1. a-C:H network whose H atomic fraction is 36% (represented by C₉₆H₅₄), reaction C=C + HCl → C(Cl)-CH of one molecule with one C=C bond, at one 1.36 Å bond picked as typical, with the attacked C bonded to 3 C, and the double bond's other C to 3 C at angles of 117° and 117° to the bond, with the molecule beside it, before it reacts: r2SCAN+rVV10 (remark: the glass is a bond-switching model; the molecule is no longer intact at the start) distance from the attacked C to the double bond's other C 1.44 Å, C–Cl_mol distance at the attacked C 3.85 Å, distance of the transferred hydrogen atom from the molecule's chlorine atom 1.81 Å, distance from the double bond's other C to the transferred H 1.18 Å